Simulation summary

Ge(111), with one H on each top Ge atom, etch step (*Ge)3GeH + HF(g) + NH3(g) → (*Ge)3GeF + H2(g) + NH3(g) (HF replacing H, with NH3 as the proton's relay), 1.25 nm² cell by transition-state theory on HSE06-D3(BJ)//r²SCAN+rVV10 (remark: r2SCAN+rVV10 missed its lab check on barriers) → log10 of the rate constant in s⁻¹ for passage from the adsorbed state through the TS at 25 °C -10.5, log10 of the rate constant in s⁻¹ for passage from the adsorbed state through the TS at 250 °C -1.0, log10 of the rate constant in s⁻¹ for passage from the adsorbed state through the TS at 600 °C 4.0
Si(100) 2×1 with both atoms of every dimer bearing one H, etch step (*Si)2(*SiH)SiH + HF(g) + H2O(g) → (*Si)(*SiH)SiHF + *SiH + H2O(g) (HF breaking the Si-Si back bond, with H2O as the proton's relay), 1.18 nm² cell by transition-state theory on ωB97M-V//r²SCAN+rVV10 (remark: r2SCAN+rVV10 missed its lab check on barriers) → lg(k/s⁻¹) at 25 °C, reactant already adsorbed -17.2, lg(k/s⁻¹) at 250 °C, reactant already adsorbed -5.2, lg(k/s⁻¹) at 600 °C, reactant already adsorbed 1.2
amorphous SiO2 with 4.1 OH per nm², reaction O-H* + O-MoOCl3* → (O)2MoOCl2* + HCl (later ligand exchange; following O-H* + MoOCl4 → O-MoOCl3* + HCl; the grafted Mo is bonded to one O and one OH of the surface), 1.45 nm² cell by transition-state theory on r²SCAN+rVV10 (remark: this method missed its lab check on barriers; one patch of a glass that a learned potential made) → lg(k/s⁻¹) at 100 °C -1.2, lg(k/s⁻¹) at 200 °C 1.7, lg(k/s⁻¹) at 300 °C 3.6, lg(k/s⁻¹) at 400 °C 4.9
otherwise bare AlN(10-10), reaction H* + H* → H2(g) (recombinative desorption) at two top atoms that surface each other across a trough (Al-H and N-H), 1.23 nm² cell by transition-state theory on ωB97M-V//r²SCAN+rVV10 (remark: r2SCAN+rVV10 missed its lab check on barriers; the products lie above the transition state) → lg(k/s⁻¹) at 1100 °C 8.5, lg(k/s⁻¹) at 1350 °C 9.2, lg(k/s⁻¹) at 1600 °C 9.7